Computed values

| crystal | space group | theory | calculated smallest direct gap [eV] |
|---|---|---|---|
| Cd1 Mg1 O2 | Pmmn | PBEsol | 1.594 |